DFT results

Calculations on GaBNSb in #156 (under 4.5 GPa) with rev-vdW-DF2 yield a cell volume per atom of 14.8 Å3/atom.

Calculations on PbCdNa2O4 in #10 with PBEsol yield a cell volume per atom of 13.2 Å3/atom.